{"formula": "Cd3SSe4Zn2", "sg": "Imm2, orthorhombic", "case": "(001) in-plane biaxial strain of +1.5%", "xc": "HSE06", "calculated energy band gap [eV]": 1.77}
{"formula": "Si2Ta3W", "sg": "Fmm2, orthorhombic", "xc": "HSE12s", "calculated energy band gap [eV]": 0.00}